Formula  Symmetry  System  Functional  Remark  Specific surface energy [J m-2]
Ag1 Au2 Ge1 Sr1 (010) surface  Imm2, #44  9.0 Å thick  r2SCAN  -  0.79
HfPtPdCu  I-4m2  (100) surface, 7.9 Å film  r2SCAN  -  2.23
Pb4GeTe5  I4  (110) surface, 21.3 Å film  rev-vdW-DF2  doubtful: it includes the strain energy of another functional's geometry  0.39
zirconium(IV) sulfide (001) surface  Fd$\bar{3}$m, #227  5.1 Å thick  LDA  doubtful: it includes the strain energy of another functional's geometry  0.66
Al4 Ga1 N5 (001) surface  Immm, #71  21.7 Å thick  LDA  doubtful: it includes the strain energy of another functional's geometry  3.48
Cd3 Li1 O4 Rb1 (010) surface  Cm, #8  7.3 Å thick  GAM  doubtful: it includes the strain energy of another functional's geometry  0.67
NiAs-type cobalt monoantimonide (11$\bar{2}$0) surface  P6$_{3}$/mmc, #194  5.7 Å thick  HISS  doubtful: it includes the strain energy of another functional's geometry  0.07
Hf3ZrCo2  Pmc21  (110) surface, 3.8 Å film  PBEsol  -  2.25
Hg1 P2 (001) surface  P4$_{3}$2$_{1}$2, #96  19.6 Å thick  TM  doubtful: it includes the strain energy of another functional's geometry  0.37
C1 F2 N2 Sr2 (10$\bar{1}$1) surface  P$\bar{3}$m1, #164  9.6 Å thick  r²SCAN+SOC  -  0.41
C1 Te2 Y4 (110) surface  C2/m, #12  10.9 Å thick  PBEsol  -  1.10
SrCuSF  P4/nmm  (100) surface, 17.5 Å film  PET-MAD-S 1.6 (machine-learned potential)  -  0.71